First-principles data

Within PET-OMat-S (machine-learned potential), LaYRhPd in Amm2 is found to have a V/N of 23 Å^3/atom.

ZnAl2Se4 in P-42m was studied in PBEsol, where its minimum optical phonon frequency ω_min at the Γ point (imaginary modes negative) equals 77.19 cm^-1, its mean clamped-ion dielectric constant equals 6.660, its orientationally averaged refractive index in the long-wavelength limit equals 2.581 and its optical anisotropy Δn (ne − no) equals 0.003.

Within PBEsol, Ba2CaTe3 in P-3m1 is found to have a static dielectric constant ε0 of 13.

LiMgH3 in R3c (+0.75% shear strain between [11-20] and [1-100]) was studied in LDA, where its E_strain equals 0.056 meV per atom and its tangential stress equals 0.263 GPa.

ScInAl2N4 in P-4m2 (+1.6% biaxial strain in the (001) plane) was studied in PET-OMat-S (machine-learned potential), where its E_strain equals 3.798 meV per atom and its average in-plane normal stress (+ tensile, − compressive) equals 2.976 GPa.

La3Tl2Ga in P-3m1 was studied in LDA, where its theoretical Eg equals 0.0 eV.

cubic dititanium carbide was studied in PBEsol, where its electronic DOS in a window of about ±0.4 eV centered on the Fermi energy equals 0.528 states/eV per atom, its polycrystalline shear modulus in the Voigt-Reuss-Hill approximation equals 84.91 GPa, its Hill Young's modulus EH equals 214.1 GPa, its single-crystal elastic constant C11 equals 215.9 GPa, its single-crystal elastic constant C12 equals 115.6 GPa and its single-crystal elastic constant C44 equals 120.8 GPa.

NaLiAgBi in F-43m was studied in PBEsol, where its V/N equals 21 Å^3/atom.

Co3PtAl4 in R3 was studied in r²SCAN, where its crystallographic density Dx equals 7.835 g cm⁻³, its mean nearest-neighbor separation equals 2.402 Å, its lattice parameter along the a axis equals 6.603 Å, its cell length c equals 8.079 Å, its mean separation ⟨d⟩ between platinum and its 7 closest neighbors equals 2.538 Å and its mean separation ⟨d⟩ between cobalt and its 7 closest neighbors equals 2.491 Å.

Within HSE06, Co2NbSi3 in P-4m2 is found to have an electronic DOS in a window of about ±0.2 eV centered on the Fermi energy of 0.285 states/eV per atom, a polycrystalline shear modulus in the Voigt-Reuss-Hill approximation of 88.55 GPa, a Hill Young's modulus EH of 231.2 GPa, a single-crystal elastic constant C11 of 298.0 GPa, a single-crystal elastic constant C12 of 162.8 GPa and a single-crystal elastic constant C13 of 130.5 GPa.

Within MACE-MPA-0+D3(BJ) (machine-learned potential), K2PtSb2 in Cmcm is found to have a polycrystalline shear modulus in the Voigt-Reuss-Hill approximation of 11.13 GPa, a Hill Young's modulus EH of 29.01 GPa, a Hill-averaged Poisson ratio of 0.304, a vL (polycrystal) of 2.684 km/s, a transverse wave speed cT in a polycrystalline solid of 1.424 km/s and a Debye temperature from elastic constants of 150.4 K.

Ag2MnPbTe4 in I-42m was studied in SevenNet-l3i5 (machine-learned potential), where its minimum optical phonon frequency ω_min at the Γ point (imaginary modes negative) equals 28.71 cm^-1.